When NaRbSe (space group P4/nmm) is calculated with r2SCAN, the formation energy is -1.02 eV/atom.
When ZnIr₂Ba₂ (space group Immm, no. 71) is calculated with r2SCAN, the formation energy is -0.26 eV/atom.
We ran PBEsol on GaAu₂MgCa (space group I4̄m2, no. 119) and found that its formation energy is -0.60 eV/atom.
When NiPt₂Ta (space group I4/mmm, no. 139) is calculated with HSE06 (remark: doubtful: it includes the strain energy of another functional's geometry), the formation energy is -0.77 eV/atom.
When YLaRb₂Te₄ (space group P2/m, no. 10) is calculated with vdW-DF-cx, the formation energy is -1.53 eV/atom.
We ran rSCAN on YAgZn (space group P-6m2) (remark: doubtful: it includes the strain energy of another functional's geometry) and found that its formation energy is -0.36 eV/atom.
When ZnPSe₃ (space group R3̄, no. 148) is calculated with rVV10, the formation energy is -0.26 eV/atom.
When Zn₃CaSe₄ (space group P4̄3m, no. 215) is calculated with HSE06, the formation energy is -1.07 eV/atom.
We ran rSCAN on AlAgMoTi (space group Pmmm, no. 47) (remark: doubtful: it includes the strain energy of another functional's geometry) and found that its formation energy is -0.15 eV/atom.
We ran r2SCAN on HfAuAgLi₂S₄ (space group I222, no. 23) and found that its formation energy is -1.07 eV/atom.
We ran r2SCAN on Rb2NaKH4 (space group Cmmm) and found that its formation energy is -0.22 eV/atom.
We ran PET-MAD-S 1.6 (machine-learned potential) on Ga₂Al₂PBi₃ (space group R3m, no. 160) and found that its formation energy is -0.05 eV/atom.
We ran r2SCAN on LaMgNS (space group P4/mmm, no. 123) and found that its formation energy is -1.46 eV/atom.
When CdZn3Se2Te2 (space group Pm) is calculated with PET-OMat-S (machine-learned potential), the formation energy is -0.56 eV/atom.
When CaIrRuGe2 (space group I-4m2) is calculated with optB88-vdW, the formation energy is -0.59 eV/atom.
When AuPdRhZr (space group Pmmm, no. 47) is calculated with LDA, the formation energy is -0.77 eV/atom.
We ran r2SCAN on CuNiCaSi₂ (space group I4̄m2, no. 119) and found that its formation energy is -0.52 eV/atom.
We ran optB86b-vdW on VFeInBr₆ (space group P312, no. 149) (remark: not the ground state; doubtful: it includes the strain energy of another functional's geometry) and found that its formation energy is -0.90 eV/atom.
When AuPtSc (space group I4mm, no. 107) is calculated with PET-OMat-S (machine-learned potential), the formation energy is -0.93 eV/atom.
When Ca2IrSi (space group Amm2) is calculated with HSE06 (remark: doubtful: it includes the strain energy of another functional's geometry), the formation energy is -0.58 eV/atom.
We ran SCAN on GaNaGeSe₄ (space group I4̄, no. 82) and found that its formation energy is -0.67 eV/atom.
When IrCuIn2 (space group Pmmm) is calculated with r2SCAN, the formation energy is -0.03 eV/atom.
When Ni₂ZnSi₂ (space group I4/mmm, no. 139) is calculated with TM, the formation energy is -0.17 eV/atom.
We ran HSE06 on Ba₄SbTe₂I (space group I4/mmm, no. 139) and found that its formation energy is -1.83 eV/atom.